Simulation summary

With rev-vdW-DF2, we obtain for CHCHCH(O)CHCCC on the (10-11) surface of ruthenium (remark: this method missed its lab check) an E_f [CH4(g)/H2O(g)/H2(g) reference] of 6.86 eV. Calculations on Ti(CH2)(CH3)Cp2 adsorbed on Si-terminated C49-TiSi2(021) (axes a < c < b) with RPBE//rev-vdW-DF2 (remark: the same calculation in rev-vdW-DF2 missed its lab check) yield a formation energy, ΔE_form, using solid Ti, CH4 gas and H2 gas as references of 13.45 eV.